## adsorbate-free Co(0001), surface Co atom (bonded to H and 9 Co; level with the adsorbate-free surface's top heavy atom; one of 2 alike) beside reacted trisilylamine (split into H8NSi3 (on Co) and H (on Co)), coverage 1.19 per nm²
r2SCAN on r2SCAN+rVV10 geometries results
remark: other products may be lower
Bader atomic charge q(Co) in the electronic ground state: 0.08 e
final-state Bader charge of Co, including the core-hole charge: -0.04 e
ground-state local spin moment of Co: 1.84 Bohr magnetons
m_spin at the Co site (core hole present): 0.48 Bohr magnetons

## clean Si-Co-Si trilayer-terminated CoSi2(111), surface Co atom (bonded to 7 Si, and to Al of the adsorbate; 0.6 Å below the adsorbate-free surface's top heavy atom; one of 2 alike) beside reacted AlHMe2 (split into CH3Al (on Co and Si), H (on Co and Si) and CH3 (on Si)), coverage 0.91 per nm²
r2SCAN on r2SCAN+rVV10 geometries results
remark: other products may be lower
Bader atomic charge q(Co) in the electronic ground state: -1.14 e
final-state Bader charge of Co, including the core-hole charge: -0.83 e
peak-to-peak variation of the initial-state cobalt 2p3/2 shift among like atoms: 0.11 eV